Simulation summary

Task: estimate the DFT-PBE result for Ge3S5Se in C2.
Answer: formation energy referenced to the Fdd2 phases of GeSe2 and GeS2 1.246 meV atom⁻¹

Task: estimate the DFT-r2SCAN result for Ge6S5Se7 in P1 (remark: doubtful: it includes the strain energy of another functional's geometry).
Answer: formation energy referenced to the Fdd2 phases of GeSe2 and GeS2 2.163 meV atom⁻¹

Q: What does DFT (LDA) give for ordered GeSe0.5S1.5 in P1 (remark: doubtful: it includes the strain energy of another functional's geometry)?
A: The formation energy referenced to the Fdd2 phases of GeSe2 and GeS2 is -5.150 meV atom⁻¹.